First-principles data

1. CuTi8N4 (copper titanium nitride) (space group C2/m, #12): r²SCAN reflectance at 450 nm 46 %, reflectance at 550 nm 50 %, reflectance at 633 nm 50 %, reflectance at 650 nm 51 %
2. Zr3Mn8Si (space group Cm): r²SCAN electron occupation of the 4d subshell per zirconium atom 3.3, normalized first moment of the occupied Zr 4d projected density of states about EF -1.97 eV, electron occupation of the 3d subshell per manganese atom 5.7, normalized first moment of the occupied Mn 3d projected density of states about EF -2.85 eV, electron occupation of the 3p subshell per silicon atom 3.2, normalized first moment of the occupied Si 3p projected density of states about EF -3.56 eV
3. YSc2AuO (space group P4/mmm): r²SCAN bare intraband plasma frequency ħω_p 2.67 eV, minimum principal-axis bare plasma energy ħω_p,min 2.61 eV, energy of the lowest plasmon mode 13.24 eV, αs (opaque sample) 50 %, fraction of daylight transmitted by a 10-nm-thick film 28 %, energy width ΔE of the hyperbolic window 0.00 eV
4. layered perovskite NiRb2F4: r²SCAN+U me* in the ab plane 3.6 m₀